Task: estimate the PBEsol on HSE06 bands+SOC result for TiSiC2 (P-4m2, tetragonal).
Answer: electron mobility at 300 K (along c) 1302 cm²/(V s) and hole mobility at 300 K (in the basal plane) 108.4 cm²/(V s)

Q: What does PBEsol on HSE06 bands+SOC give for GeC (R-3m, rhombohedral) (remark: doubtful)?
A: The electron mobility at 300 K (along c) is 601.5 cm²/(V s), the electron mobility at 300 K (normal to the strained plane) is 601.5 cm²/(V s), the hole mobility at 300 K (mean over directions) is 547.3 cm²/(V s), the hole mobility at 300 K (in the basal plane) is 767.0 cm²/(V s), the hole mobility at 300 K (along c) is 107.7 cm²/(V s) and the hole mobility at 300 K (in the strained plane, on average) is 767.0 cm²/(V s).